1. La2Ni4ZnTl3 (space group P-4m2): r²SCAN mean atomic volume 20.3 Å³ per atom